formula, system, theory, remark, result
amorphous SiO2 film surface with an areal OH density of 4.1/nm², "reaction O-[C3H9Si]* + MoCp2H2 → O-MoH(C5H5)2* + [C3H9Si]H (MoCp2H2 = bis(cyclopentadienyl)dihydridomolybdenum) at a full inhibitor layer of (dimethylamino)trimethylsilane (bound by SiMe3(NMe2) + H* → SiC3H9* + C2H7N; 2.8 per nm²), surface cell area 1.45 nm², p = 10 Pa", transition-state theory on r2SCAN+rVV10, not checked against measurements; a spectator ligand has slipped on or left its metal; one patch of a glass that a learned potential made; the slab has a lower form; with estimated vibrations, Arrhenius activation energy referenced to the adsorbed state at 250 °C 3.56 eV; log10 of the prefactor of the reaction from the adsorbed state in s⁻¹ at 250 °C 12.7; log10[k(250 °C)/s⁻¹] for the adsorbed precursor state reacting -21.6; log10(k_−1/s⁻¹) for the reverse step at 250 °C -3.7; log10 of the reaction probability at 250 °C -34.0
clean (111) facet of Cu, "reaction PhSH → SPh* + H* (by S-H scission; PhSH = benzenethiol), surface cell area 0.88 nm², p = 10 Pa", transition-state theory on rev-vdW-DF2//r2SCAN+rVV10, this method missed its lab check on sticking probabilities, Arrhenius activation energy referenced to the adsorbed state at 250 °C 0.34 eV; log10[k(250 °C)/s⁻¹] for the adsorbed precursor state reacting 9.6; log10(k_−1/s⁻¹) for the reverse step at 250 °C 3.6; log10 of the reaction probability at 250 °C -0.4
clean (110) facet of Mo, "reaction triazole → C2H3N3* (with its ring open; triazole = 1,2,4-triazole), surface cell area 1.12 nm², p = 10 Pa", transition-state theory on optB88-vdW//r2SCAN+rVV10, r2SCAN+rVV10 missed its lab check on sticking probabilities, Arrhenius activation energy referenced to the adsorbed state at 250 °C 0.22 eV; log10[k(250 °C)/s⁻¹] for the adsorbed precursor state reacting 11.1; log10(k_−1/s⁻¹) for the reverse step at 250 °C -8.4; log10 of the reaction probability at 250 °C 0.0
bare W(110), "reaction HfCp(NMe2)3 → C11H22HfN3* + H* (by C-H scission; HfCp(NMe2)3 = (cyclopentadienyl)tris(dimethylamido)hafnium) at a full inhibitor layer of N,N-dimethylaniline (bound by PhNMe2 → C8H10N* + ½ H2; 2.0 per nm²), 1.48 nm² cell, gas at 10 Pa", transition-state theory on rev-vdW-DF2//r2SCAN+rVV10, not checked against measurements; with estimated vibrations, Arrhenius activation energy referenced to the adsorbed state at 250 °C 1.49 eV; log10[k(250 °C)/s⁻¹] for the adsorbed precursor state reacting -6.2; log10 of the reaction probability at 250 °C -18.5
bare TiN(100), "reaction Mo(PhEt)2 → C16H19Mo* + H* (by C-H scission, on the surface's metal atoms; Mo(PhEt)2 = bis(ethylbenzene)molybdenum) at a full inhibitor layer of aniline (bound by aniline → C6H6N* + ½ H2; 4.5 per nm²), less one molecule per cell,, 1.78 nm² cell, gas at 10 Pa", transition-state theory on rev-vdW-DF2//r2SCAN+rVV10, not checked against measurements; other bonds change too; with estimated vibrations, Arrhenius activation energy referenced to the adsorbed state at 250 °C 1.59 eV; log10[k(250 °C)/s⁻¹] for the adsorbed precursor state reacting -2.6; log10(k_−1/s⁻¹) for the reverse step at 250 °C 11.4
clean (0001) facet of Ru, "reaction TiCl4 → TiCl3* + Cl* at a full inhibitor layer of bis(dimethylamino)dimethylsilane (bound by SiMe2(NMe2)2 → SiC6H17N2* + ½ H2; 1.9 per nm²), less one molecule per cell,, surface cell area 1.57 nm², p = 10 Pa", transition-state theory on rev-vdW-DF2//r2SCAN+rVV10, not checked against measurements; with estimated vibrations, "Arrhenius activation energy referenced to the adsorbed state at 250 °C 0.18 eV; log10[k(250 °C)/s⁻¹] for the adsorbed precursor state reacting 11.4; log10(k_−1/s⁻¹) for the reverse step at 250 °C 9.7; lg(rf / s⁻¹) per site, reverse reaction excluded, T = 250 °C 4.2"
amorphous HfO2 film surface with an areal OH density of 6.7/nm², "reaction O-H* + Hf(OtBu)4 → O-Hf(OtBu)3* + tBuOH (Hf(OtBu)4 = tetrakis(tert-butoxo)hafnium) at a full inhibitor layer of acetylacetone (enol) (bound by Hacac + OH* → C5H7O2* + H2O; 3.3 per nm²), less one molecule per cell,, surface cell area 1.19 nm², p = 10 Pa", transition-state theory on r2SCAN+rVV10, "not checked against measurements; a surface atom is drawn up, over an unknown barrier; an unconfirmed saddle; crowded by its periodic images; one patch of a glass that a learned potential made; with estimated vibrations", Arrhenius activation energy referenced to the adsorbed state at 250 °C 1.90 eV; log10 of the prefactor of the reaction from the adsorbed state in s⁻¹ at 250 °C 8.8; log10[k(250 °C)/s⁻¹] for the adsorbed precursor state reacting -9.5
a-Si3N4 slab terminated by NH2 (4.3 nm⁻²) and NH (4.3 nm⁻²), "reaction [C6H4N3]* + HfCl4 → Cl* + [C6H4N3]HfCl3 at a full inhibitor layer of benzotriazole (bound by benzotriazole + NH2* → C6H4N3* + NH3; 3.4 per nm²), less one molecule per cell,, surface cell area 1.16 nm², p = 10 Pa", transition-state theory on optB88-vdW//r2SCAN+rVV10, not checked against measurements; an unconfirmed saddle; its edge-sharing tetrahedra may be unusually reactive; one patch of a glass that a learned potential made; the slab has a lower form; with estimated vibrations, Arrhenius activation energy referenced to the adsorbed state at 250 °C 0.80 eV; log10[k(250 °C)/s⁻¹] for the adsorbed precursor state reacting 5.4; log10(k_−1/s⁻¹) for the reverse step at 250 °C 8.9; log10 of the reaction probability at 250 °C -2.0
amorphous Al2O3 film surface with an areal OH density of 7.2/nm², "reaction [C2H5S]* + Mo(CO)6 → [C2H5S]Mo(CO)5* + CO at a full inhibitor layer of ethanethiol (bound by EtSH + OH* → C2H5S* + H2O; 4.5 per nm²), surface cell area 1.11 nm², p = 10 Pa", transition-state theory on optB88-vdW//r2SCAN+rVV10, not checked against measurements; one patch of a glass that a learned potential made; the slab has a lower form; with estimated vibrations, Arrhenius activation energy referenced to the adsorbed state at 250 °C 1.16 eV; log10[k(250 °C)/s⁻¹] for the adsorbed precursor state reacting 1.6; log10(k_−1/s⁻¹) for the reverse step at 250 °C 8.9; log10 of the reaction probability at 250 °C -10.1
amorphous TiO2 film surface with an areal OH density of 4.1/nm², "reaction O-H* + Hf(NMe2)4 → O-Hf(NMe2)3* + HNMe2 (Hf(NMe2)4 = tetrakis(dimethylamido)hafnium) at a full inhibitor layer of 3-hexyne (bound by hexyne + H* → C6H11*; 2.7 per nm²), less one molecule per cell,, surface cell area 1.46 nm², p = 10 Pa", transition-state theory on r2SCAN+rVV10, "not checked against measurements; from a constrained structure, not a true saddle; one patch of a glass that a learned potential made; the top may be a constrained point on the way into the layer; with estimated vibrations", Arrhenius activation energy referenced to the adsorbed state at 250 °C 0.36 eV; log10 of the prefactor of the reaction from the adsorbed state in s⁻¹ at 250 °C 12.1; log10[k(250 °C)/s⁻¹] for the adsorbed precursor state reacting 8.6; log10(k_−1/s⁻¹) for the reverse step at 250 °C -2.3; log10 of the reaction probability at 250 °C -3.1
hydrogen-terminated silicon (110) surface with one H atom on each topmost Si, "reaction Si-H* + SnCl4 → Si-Cl* + SnHCl3, surface cell area 1.25 nm², p = 10 Pa", transition-state theory on rev-vdW-DF2//r2SCAN+rVV10, this method missed its lab check on sticking probabilities, Arrhenius activation energy referenced to the adsorbed state at 250 °C 1.21 eV; log10[k(250 °C)/s⁻¹] for the adsorbed precursor state reacting 0.5; log10(k_−1/s⁻¹) for the reverse step at 250 °C -1.3; log10 of the reaction probability at 250 °C -13.3